Crystal & Symmetry & Case & Method & Result \\
\hline
CoCd₂ & Fddd & - & PET-OMat-S (machine-learned potential) & incompressibility 70 GPa \\
CdZnS2 & P-4m2 & -1% biaxial strain in the (110) plane & PBE & atomic volume 22.8 A^3/atom \\
CsRb₂Fe₃F₉ & P6₃/mmc & - & PBE+U & atomic volume 16.3 A^3/atom \\
Si₂COS & Cc & -0.8% [010] uniaxial strain & PBEsol & atomic volume 15.6 A^3/atom \\
In2AlSb3 & P-3m1 & - & PBE & computed VBM–CBM gap 0.00 eV \\
KLaSiS4 & P21/m & -0.5% uniaxial strain along [100] & PBEsol & computed minimum direct energy gap 2.543 eV \\
Ni₂AsBr & P-4m2 & +2.4% [100] uniaxial strain & r²SCAN & total energy per atom referenced to zero strain 2.824 meV atom⁻¹; axial stress under uniaxial loading (tensile positive) 2.043 GPa \\
fluorite-type CoSi2 & Fm-3m & - & AM05 & density of states N(E) averaged over approximately E_F ± 0.2 eV 0.334 states/eV per atom; average band velocity magnitude at E_F 7.671 10⁵ m/s \\